DFT results

Crystal  Symmetry  Method  Fröhlich coupling α of the more strongly coupled carrier
tetragonal RbAuI2 (rubidium gold iodide)  I-42m  PBEsol's bands and phonons, by Fröhlich's formula  5.0
matlockite-type BiOI  -  PBEsol's bands and phonons, by Fröhlich's formula  2.3